## Li₄AgCl₅ [I4/mmm, No. 139]
PET-MAD-S 1.6 (machine-learned potential) results
lowest optical phonon at the zone centre (negative if imaginary): 43.24 cm⁻¹

## KMo₂AgC₂ [P-6m2, No. 187]
PBEsol results
lowest optical phonon at the zone centre (negative if imaginary): 58.93 cm⁻¹

## TiSiC₂ [P6₃mc, No. 186]
PBE results
lowest optical phonon at the zone centre (negative if imaginary): 81.77 cm⁻¹

## Ti₂Mo₂CN [I-4m2, No. 119]
PET-OMAD-S (machine-learned potential) results
lowest optical phonon at the zone centre (negative if imaginary): 133.4 cm⁻¹

## PdNi₃ [Pmmm, No. 47]
MACE-MPA-0 (machine-learned potential) results
lowest optical phonon at the zone centre (negative if imaginary): 122.1 cm⁻¹

## Cd₂HgF₆ [Immm, No. 71]
PET-MAD-S 1.6 (machine-learned potential) results
lowest optical phonon at the zone centre (negative if imaginary): 81.19 cm⁻¹

## MgCd₄SSe₄ [Imm2, No. 44]
PBEsol results
lowest optical phonon at the zone centre (negative if imaginary): 34.90 cm⁻¹

## PtPdSi₂ [Pmc2₁, No. 26]
PET-OMAD-S (machine-learned potential) results
lowest optical phonon at the zone centre (negative if imaginary): 49.31 cm⁻¹